{"formula": "Ti at the Σ5 (001) twist grain boundary in fcc Cu", "case": "substituting on the most open Cu site, one solute atom per 0.64 nm²", "xc": "DFT (r2SCAN)", "remark": "this method missed its lab check", "segregation energy from substitutional solution in bulk copper (negative when the solute is bound) [eV]": -0.29}